orthorhombic SrZrO3 in Pnma by SevenNet-l3i5 (machine-learned potential) -> formation enthalpy -3.25 eV per atom; vs expt.: formation enthalpy = -3.665 eV/atom (298 K)